RPBE+D3 run on LiBiCl4 (space group C2/m), sheet, 2 layers finished: theoretical band gap = 3.01 eV